r²SCAN run on InGaZnO4 in a low-density amorphous state at 5.53 g/cm³, Zn atom (bonded to 4 O; 2.44 Å from the defect) at an O vacancy holding one H (charge +1; as H on metal; the missing O was bonded to 1 Ga and 2 Zn; nearest metals Ga at 1.7 Å, Zn at 1.8 Å, Zn at 2.4 Å, Zn at 3.3 Å and Zn at 3.4 Å) (remark: such values missed their lab check; a learned potential made the glass) finished: quadrupole coupling C_Q of ⁶⁷Zn = 27.4 MHz, field-gradient asymmetry η = 0.41